Calculated properties

Na2Cu2F7 (space group C2/c)
functional: DFT (r2SCAN)
density ρ: 3.83 g/cm3
energy above the lowest-energy combination of other phases: -15 meV/atom
cohesive energy: 3.72 eV atom⁻¹
total DOS at the Fermi energy: 0.12 per eV per atom

MgZrF6 (space group R-3)
functional: DFT (r2SCAN)
density ρ: 3.12 g/cm3
energy above the lowest-energy combination of other phases: -3 meV/atom
cohesive energy: 5.55 eV atom⁻¹

TbNbO4 (space group C2/c, #15)
functional: DFT (PBE)
density ρ: 6.85 g/cm3
energy above the lowest-energy combination of other phases: -96 meV/atom

HfIr3 (space group P63/mmc, #194)
functional: DFT (r2SCAN)
density ρ: 20.33 g/cm3
cohesive energy: 7.72 eV atom⁻¹
total DOS at the Fermi energy: 0.551 per eV per atom

Rb3LiSb4O12 (space group R3, #146)
functional: DFT (r2SCAN)
density ρ: 4.73 g/cm3
energy above the lowest-energy combination of other phases: 16 meV/atom
cohesive energy: 4.16 eV atom⁻¹

UPd2Ge2 (space group I4/mmm)
functional: DFT (PBE)
density ρ: 10.73 g/cm3
energy above the lowest-energy combination of other phases: 23 meV/atom
cohesive energy: 4.69 eV atom⁻¹
total DOS at the Fermi energy: 1.20 per eV per atom

CsKSe (space group Pnma)
functional: r²SCAN+rVV10
density ρ: 3.70 g/cm3
energy above the lowest-energy combination of other phases: -31 meV/atom
cohesive energy: 2.81 eV atom⁻¹

MgTeO4 (space group P2/c)
functional: DFT (r2SCAN)
density ρ: 5.43 g/cm3
energy above the lowest-energy combination of other phases: -54 meV/atom
cohesive energy: 4.33 eV atom⁻¹

MnFeIn2O6 (space group Pc)
functional: r²SCAN+U
density ρ: 6.37 g/cm3
energy above the lowest-energy combination of other phases: 46 meV/atom

LaCu2O4 (space group I41/a, #88), spin-unpolarized
functional: DFT (PBE)
density ρ: 6.33 g/cm3
cohesive energy: 5.01 eV atom⁻¹
total DOS at the Fermi energy: 0.69 per eV per atom

Sb2O3 (space group P3)
functional: DFT (PBE)
density ρ: 3.04 g/cm3
energy above the lowest-energy combination of other phases: 27 meV/atom
cohesive energy: 4.21 eV atom⁻¹
experiment: Sb2O3 (orthorhombic (valentinite), Pccn): density = 5.67 g/cm³ (298 K); Sb2O3 (phase not stated): cohesive energy = 4.14 eV per atom (heats of formation)

LaPdCd2 (space group Cmcm, #63)
functional: DFT (r2SCAN)
density ρ: 8.40 g/cm3
energy above the lowest-energy combination of other phases: -54 meV/atom
cohesive energy: 3.18 eV atom⁻¹
total DOS at the Fermi energy: 0.41 per eV per atom

Hf2IrGe (space group Cmc21, #36)
functional: DFT (r2SCAN)
density ρ: 14.01 g/cm3
energy above the lowest-energy combination of other phases: 14 meV/atom
cohesive energy: 6.83 eV atom⁻¹
total DOS at the Fermi energy: 0.32 per eV per atom

KNaTe5 (space group Cmcm)
functional: r²SCAN+rVV10
density ρ: 4.76 g/cm3
energy above the lowest-energy combination of other phases: 53 meV/atom
cohesive energy: 2.61 eV atom⁻¹

Th2SbI2 (space group R-3m, #166)
functional: DFT (r2SCAN)
density ρ: 7.25 g/cm3
energy above the lowest-energy combination of other phases: 27 meV/atom
cohesive energy: 4.55 eV atom⁻¹
total DOS at the Fermi energy: 0.52 per eV per atom

CsMoCl3 (space group P-6m2)
functional: r²SCAN+rVV10
density ρ: 4.22 g/cm3
cohesive energy: 3.62 eV atom⁻¹